{"formula": "ScAlF6", "sg": "Fm-3m", "xc": "r2SCAN", "remark": "has imaginary modes; without LO-TO splitting", "highest optical phonon frequency at Γ [cm⁻¹]": 686}